Crystal & Space group & Case & Functional & Remark & Result \\
\hline
gas-phase reaction Mo(MeCp)(CO)(NO) + SiF(OH)(OSiH3)2 → MoH(OSiF(OSiH3)2)(MeCp)(CO)(NO) & - & second reactant: a molecular model of a silanol beside a fluoride; surface modeled: silica & ωB97X-D3(BJ) & the path may end in a higher isomer of the product & ΔS$_{rxn}$ at 298 K and 1 bar -228.2 J/(mol K); ΣZPE(products) − ΣZPE(reactants) 1.0 kJ mol⁻¹ \\
parallel bilayer of GaSe-type AlSe on ZrS$_{2}$ in AbC AbbA stacking & - & sites lettered from the bottom, anions in capitals, strained to a common lattice & HSE06-D3(BJ) on r2SCAN+rVV10 geometries & not checked against measurements & electrostatic potential jump from the vacuum below to the vacuum above 44.0 mV \\
one added water molecule (whole or as two hydroxyls) in amorphous Ga-Zn oxide (Ga:Zn = 1:2) & - & mean over sites beside voids, Fermi level at the conduction band minimum, against water vapour & HSE06 (relaxed in HSE06) & a learned potential made the glass; not checked against measurements, and a related check on crystals missed; without dispersion & defect formation energy in charge state 0, two-hydroxyl configuration -1.12 eV; formation energy, charge 0, as a whole molecule -0.69 eV \\
Al$_{3}$Zr$_{4}$ & P6/mmm & C at a vacancy of Al near Al on Zr's site, replacing one 2d Zr atom & LAK + defect scattering theory & not checked against measurements; another form may be the real one & Δρ$_{0}$,avg/c in the dilute limit 41.6 μΩ cm per at.% \\
amorphous mixed oxide of indium, gallium and zinc in the atomic proportions 1:2:1 & - & O atom (neighbours Ga at 1.83 Å (which has 3 O), Ga at 1.85 Å (5 O), Ga at 1.89 Å (5 O); 2.56 Å from the defect) at an O vacancy holding two H (charge 0; as two H on metals; the missing O was bonded to 2 Ga and 1 Zn; nearest metals Zn at 1.7 Å, Ga at 1.9 Å, Ga at 2.1 Å, Ga at 3.1 Å and Zn at 3.3 Å) & HSE06 ΔSCF on r2SCAN geometries & not checked against measurements; a learned potential made the glass & O 1s XPS binding energy shift vs. the mean over O atoms in the defect-free film 0.29 eV \\
bare monoclinic WO$_{3}$(001) substrate & - & ordered monolayer of the thiol C6HF5S (R-SH → RS* + H*, R = pentafluorophenyl, H* on a surface anion) & rev-vdW-DF2 & this kind of calculation missed its lab check; at one density or more, protons moved, so the layer isn't quite the equation's product & packing density with the lower energy per molecule (1.84 vs. 3.69) 1.84 molecules/nm² \\
monoclinic hafnium(IV) oxide & - & copper in an interstitial position paired with a nitrogen-on-oxygen substitution, charge +2, on the O site with 3 Hf at 2.04 to 2.14 Å, atom: Cu with 1 N at 1.84 Å, 3 O at 1.84 to 1.89 Å and 2 Hf at 2.56 Å, part of the defect & r2SCAN meta-GGA & - & ground-state Bader charge of Cu 1.02 e \\
cation-codoped polar orthorhombic ZrO$_{2}$ containing Zn (6.25% of cation sites) and Mo (6.25% of cation sites) & - & stress-free, one quasi-random Zr28Zn2Mo2O64 cell, single domain, axis 1 the long one and 3 along the polarization as counted from fluorite & DFT-LDA & not checked against measurements & elastic stiffness C$_{44}$ 76 GPa; elastic stiffness C$_{55}$ 80 GPa; elastic stiffness C$_{66}$ 103 GPa \\
MFM capacitor at V = 0 (film: Pca21 ZrO$_{2}$ (001), both electrodes: TiC (111) with C termination) & - & 8 cation planes thick, rock-salt TiC strained to fit the film, single domain, polarization counted from cubic fluorite, polarity named as it started, planes counted from the interface that the polarization points away from & r2SCAN+rVV10 & not checked against measurements; the film didn't stay uniform, so its phase and any polarization are only the starting ones; an electrode reconstructed; an interface reacted & PDOS of cation plane 1 at the Fermi level 0.044 per eV per cation; PDOS of cation plane 2 at the Fermi level 0.0030 per eV per cation; PDOS of cation plane 3 at the Fermi level 0.00021 per eV per cation; PDOS of cation plane 4 at the Fermi level 1.9e-05 per eV per cation; PDOS of cation plane 5 at the Fermi level 2e-05 per eV per cation; PDOS of cation plane 6 at the Fermi level 0.00027 per eV per cation \\
amorphous Ta$_{2}$O$_{5}$ surface at a coverage of 4.7 OH per nm² & - & surface O atom (bonded to 2 Ta, and to Hf of the adsorbate; 1.9 Å below the adsorbate-free surface's top heavy atom) beside reacted Hf(NMe2)4 (turned into C8H26HfN4 (with H2 from the slab, on O)), coverage 0.79 per nm² & HSE06 ΔSCF on r2SCAN+rVV10 geometries & its lab check passed, but had no case like this; one small patch, and a learned potential made the glass; the surface is metastable, as it has a lower form; other products may be lower & O 1s BE (vs. E$_{vac}$ of the adsorbate-free surface, one-point calibration to experiment) 535.30 eV; XPS chemical shift of O 1s from the substrate component -0.02 eV \\
O interstitial near the interface between Al$_{2}$O$_{3}$ and Ga-terminated GaAs(001) & - & 1.4 Å into the amorphous Al2O3 from interface 2, the lower cation-terminated (001) face of GaAs against Al2O3, bonded to 1 Al + 1 O at charge 0, bonded to 1 Al + 1 Ga at charge -2 & TASK & one site in one model; one charge is only metastable; the same calculation in HSE06 missed its lab check & E(0/-2) − E$_{V}$, with E$_{V}$ of GaAs -0.67 eV \\
migration of the O atom from a deeper site toward the Sc-terminated (010) surface of ScSi & - & axes c < a < b, the most weakly bound atom of an adsorbed layer of 5.2 O atoms/nm² (3 per cell), with the others left on the surface, from its most stable site up to 2.15 Å deep to that on the surface & rev-vdW-DF2 + harmonic transition-state theory & not checked against measurements & log10 k (k in s⁻¹) at 200 °C 7.3; log10 k (k in s⁻¹) at 300 °C 8.4; log10 k (k in s⁻¹) at 400 °C 9.1 \\
otherwise H-covered Ge(110) & - & reaction CH3* + H* → CH4(g) (recombinative desorption) at two top atoms that face each other across a trough (Ge-CH3 and Sn-H), 1.36 nm² cell & transition-state theory on HSE06-D3(BJ)//r2SCAN+rVV10 & r2SCAN+rVV10 missed its lab check on barriers & log10 of the rate constant in s⁻¹ from the start of the path at 300 °C -6.2; log10 of the rate constant in s⁻¹ from the start of the path at 400 °C -3.4; log10 of the rate constant in s⁻¹ from the start of the path at 500 °C -1.2 \\
α-AlF$_{3}$(01-12) with an added AlF$_{3}$ monomer & - & ligand transfer F* + SiI(CH3)3 → I* + SiF(CH3)3, which hands I to the added Al atom (originally bonded to 5 F), 1.92 nm² cell & transition-state theory on HSE06-D3(BJ)//r2SCAN+rVV10 & r2SCAN+rVV10 missed its lab check on barriers; a higher saddle may lie on the way; a lower path may exist; the barrier may be largely the molecule's release from another site; the products lie above the transition state & common logarithm of the elementary-step rate constant in s⁻¹ at 150 °C, referenced to the adsorbed state -8.8; common logarithm of the elementary-step rate constant in s⁻¹ at 250 °C, referenced to the adsorbed state -4.6; common logarithm of the elementary-step rate constant in s⁻¹ at 350 °C, referenced to the adsorbed state -1.7 \\
freestanding (0001)-oriented film of wurtzite ZnO (P63mc, 6 cation layers thick) & - & 2×2 cell, with 2 × (OH⁻ added on the positive face and H⁺ added on the negative face) per 36 Å² cell & r2SCAN+rVV10 & not checked against measurements; sensitive to the arrangement of H & electron potential energy in vacuum outside the positive polar surface minus that outside the negative one -0.53 eV \\
amorphous InGaO_x (In/Ga = 2/1) & - & O atom (bonded to 3 In and 1 Ga; 2.99 Å from the defect) at interstitial H (charge -1; as a hydroxyl; nearest metals In at 2.4 Å, Ga at 2.4 Å, In at 2.6 Å, In at 2.6 Å and In at 3.1 Å) & LAK on r2SCAN geometries & such values missed their lab check; a learned potential made the glass; metals trap two of the electrons, and in HSE06 such forms are almost never as stable as charge +1; includes a lasting rearrangement of the glass & nuclear quadrupole coupling constant C_Q of ¹⁷O -1.88 MHz \\